First-principles data

| Formula | Space group | Functional | Remark | Energy of mixing from LiSn2Cl5 and LiPb2Cl5 in the P1 structure [meV/atom] |
|---|---|---|---|---|
| Li$_2$Sn$_3$PbCl$_{10}$ | P1 | LDA | doubtful: it includes the strain energy of another functional's geometry | 1.542 |
| LiSnPbCl5 | P1 | LDA | doubtful: it includes the strain energy of another functional's geometry | 3.006 |